Crystal  Space group  Case  Theory  Result
ordered Hf0.5Zr0.5O2  Pc  pair made of a N-on-O substitution and a N-on-O substitution, polar orthorhombic phase, Hf and Zr in alternate (001) planes, charge +3, spin 1/2, on the O site with 2 Hf and 1 Zr at a mean 2.11 Å and the O site with 2 Hf and 2 Zr at a mean 2.19 Å, about C1 symmetry  HSE06 hybrid DFT  total spin population on the Hf atoms 0.04 electrons; total spin population on the N atoms 0.78 electrons; total spin population on the O atoms 0.12 electrons; total spin population on the Zr atoms 0.06 electrons
m-hafnium oxide  -  vanadium-on-Hf substitution, charge -1, spin 1, about C1 symmetry  r2SCAN on HSE06 geometries  total spin population on the Hf atoms 0.03 electrons; total spin population on the O atoms 0.10 electrons; total spin population on the V atoms 1.87 electrons